DFT results

We ran GGA-PBEsol on HgS2Zr (space group C2/c, no. 15) and found that its shortest distance between two atoms is 2.543 Å.
When Zn replacing In (Zn_{In}) in Al2In2N7Sc3 (space group R-3m, no. 166) (25% Zn doping) is calculated with HSE (remark: doubtful: the moment doesn't fit the electron count, so bands are partly filled on this k-mesh), the calculated widest gap near the Fermi level is 0.433 eV, the calculated gap between filled and empty levels is 0.000 eV, the net spin moment of the cell is 0.750 μB and the largest spin moment on one atom is 0.421 μB.
We ran HSE12s on a (110)-oriented surface of AgScZn2 (space group Fm-3m, no. 225) (thickness t = 4.5 Å) and found that its density of states within about 0.2 eV of the Fermi level is 0.493 states/eV per atom.
When a two-dimensional structure of AgNbS4Ta is calculated with optB86b-vdW, the density of states within about 0.4 eV of the Fermi level is 0.424 states/eV per atom.
We ran HSE on a (001)-oriented surface of GeNiZr (space group Pnma, no. 62) (thickness t = 7.3 Å) (remark: doubtful: it includes the strain energy of another functional's geometry) and found that its surface energy is 2.55 J/m2.
We ran LDA on Ge3SeSnTe3 (space group Pm, no. 6) and found that its calculated widest gap near the Fermi level is 0.299 eV and its calculated gap between filled and empty levels is 0.299 eV.
When a (11-20)-oriented surface of InNbS2 (space group P-6m2, no. 187) (thickness t = 4.9 Å) is calculated with GGA-PBEsol, the density of states within about 0.2 eV of the Fermi level is 0.642 states/eV per atom.
When a neutral vacant K site (Va_{K}) (site 2 of 2) in AsCu2K4Sb (space group Amm2, no. 38) (32-atom supercell) is calculated with GGA-PBEsol (remark: doubtful), the net spin moment of the cell is 0.341 μB and the largest spin moment on one atom is 0.019 μB.